Computed values

Pt3In (I4/mmm, #139), (1 0 0) surface, 6.1 Å slab by MS-B86bl -> electronic density of states near the Fermi level (within about 0.2 eV) 0.857 states/eV per atom
Sr3SSe2 (Immm, #71), (0 1 0) surface, 12.3 Å slab by BLYP -> theoretical band gap Eg 2.41 eV